First-principles data

Q: What does r²SCAN on r²SCAN+rVV10 geometries give for an Al atom (bonded to 3 Cl, and to Ge of the surface) of intact adsorbed AlCl3 on clean (100) surface of germanium with p(2×2) ordering of buckled dimers (adsorbed at an areal density of 0.78/nm²)?
A: The initial-state Bader charge of Al (no core hole) is 2.26 e, the Al Bader charge (core-hole state, incl. hole charge) is 1.88 e and the core-hole-induced increase in the adsorbate's Bader electron count (overestimates CT) is 0.90.